Calculated properties

* Ti₂VMoN₄ [P6̄m2]: GGA-PBEsol ρ(300 K) 47.1 μΩ cm
* DyMn₂Si₂ [I4/mmm]: LDA+U (remark: doubtful: the cell isn't fully relaxed) density of electronic states g(E) within roughly 0.2 eV on either side of the Fermi level 1.603 states/eV per atom, spin polarization around the Fermi energy -56.62 %, maximum local spin moment 4.461 μB